Crystal	Space group	System	Functional	Remark	Substitution energy [eV]
Ca3Ir4Sn4 intermetallic	I-42m	point defect Cd_Sn, 1 of 12 replaced	BEEF-vdW	-	1.15
silver mercury thallium sulfide AgHg2TlS4	I-42m	point defect Al_Hg, 1 of 8 replaced	MS0	doubtful: it includes the strain energy of another functional's geometry	-2.21
Ba2Bi intermetallic	I4/mmm	point defect Sn_Bi, 1 of 10 replaced	r2SCAN+SOC	doubtful: it includes the strain energy of another functional's geometry	0.75
palladium telluride Pd3Te4	I4_1/amd	point defect Pt_Pd (4-fold site), 1 of 12 replaced	HSE06	doubtful: it includes the strain energy of another functional's geometry	0.21
tin titanium oxide Sn2TiO4	P4_2/mbc	point defect As_Ti, 1 of 4 replaced	PBEsol	-	6.53
TaRu2In intermetallic	P4/mmm	point defect Cd_In, 1 of 8 replaced	r2SCAN+rVV10	-	0.21
Au4In7Bi intermetallic	P-43m	point defect Cd_In (site 1 of 3), 1 of 14 replaced	SG4	-	0.06
magnesium palladium antimonide Mg3Pd4Sb	R-3m	point defect Ga_Sb, 1 of 4 replaced	BEEF-vdW	doubtful: it includes the strain energy of another functional's geometry	-0.24
Cd7Se3Te4	R3m	point defect S_Te (site 1 of 4), 1 of 12 replaced	LDA	doubtful: it includes the strain energy of another functional's geometry	-1.07
CuBSe2	C2/m	point defect Bi_Se (4-fold site), 1 of 16 replaced	AM05	doubtful: it includes the strain energy of another functional's geometry	1.82
indium(II) bromide (InBr2)	Pnna	point defect Pb_In (4-fold site), 1 of 16 replaced	HSE06	doubtful: it includes the strain energy of another functional's geometry	1.77
Pt2AgGa	P4/mmm	Al substituting for Ga, 1 in 8	r2SCAN	-	-1.08
Hf2Ge	I4/mcm	Al substituting for Ge, 1 in 8	HSE06	-	1.07
Nb2AlC MAX phase	-	point defect Au_Nb, 1 of 16 replaced	r2SCAN	-	3.06
La2AuIn8 intermetallic	P4/mmm	point defect Sr_La, 1 of 8 replaced	PBEsol	-	0.73
Fe6B2Si	Immm	Os substituting for Fe (10-fold site), 1 in 24	SOGGA	doubtful: it includes the strain energy of another functional's geometry	0.69